Calculated properties

compound  space group  case  functional  remark  result
La3ONSe2  C2/m  at a temperature of 300 K  r2SCAN  -  third-order force as a percentage of the second-order force for classical thermal displacements 15; percent of heat-carrying phonon scattering due to four-phonon processes 12; off-diagonal contribution to lattice thermal conductivity in percent 6
inverse spinel NiAl2O4  P4_122  -  r2SCAN+U  -  shortest Al–O bond length 1.78 Å; shortest Ni–O bond length 2.03 Å
SiPN3  P2_1  at a temperature of 600 K  r2SCAN  -  lattice thermal conductivity along the a axis 43 W m-1 K-1; phonon thermal conductivity along b 46 W m-1 K-1; κ_lat (c axis) 43 W m-1 K-1
ZnVMoO4  C2/c  -  r2SCAN+U  without LO-TO splitting  maximum zone-center phonon frequency (no LO-TO splitting) 651 cm-1
Cu2AlBSe4  I-4  -  HSE06  -  electronic dielectric constant 7.02; refractive index n 2.65; birefringence δ 0.008; normal-incidence reflectance below the band gap 0.204; electronic part of the polarisability (α_el) 24.5 Å³ per formula unit
BaMo2O2(P2O7)2  P2_1/c  -  HSE06  -  electronic dielectric constant 3.07; refractive index n 1.75; birefringence δ 0.041; normal-incidence reflectance below the band gap 0.075; electronic part of the polarisability (α_el) 29.8 Å³ per formula unit
Ho3CuGeS7  P6_3  at a temperature of 300 K  r2SCAN  -  upper cut-off frequency enclosing 50% of the integrated spectral thermal conductivity κ(ω) for 100 nm grains 43 cm-1; upper cut-off frequency enclosing 90% of the integrated spectral thermal conductivity κ(ω) for 100 nm grains 95 cm-1
Cu3AsS4  P-43m  electron transport  HSE06+SOC  -  maximum PF/τ at room temperature 1.2 ×10¹⁰ W/(m K² s); maximum PF/τ at 600 K 2.1 ×10¹⁰ W/(m K² s); maximum PF/τ at 900 K 4.9 ×10¹⁰ W/(m K² s)